DFT results

Formula	System	Theory	Remark	Result
monoclinic zirconia	Re_Zr center, μ_tot(q = +3) = 0 μB, μ_tot(q = +2) = 1 μB	r2SCAN	such barriers missed their lab check, and real ones can be far lower	Marcus capture barrier (electron capture at charge +3) 1.91 eV
germanium-I	vanadium interstitial, μ_tot(q = +2) = 3 μB, μ_tot(q = +1) = 4 μB	r2SCAN	such barriers missed their lab check, and real ones can be far lower	Marcus capture barrier (electron capture at charge +2) 1.33 eV; classical capture barrier from the configuration-coordinate curves (hole capture at charge +1) 0.50 eV; Marcus capture barrier (hole capture at charge +1) 0.47 eV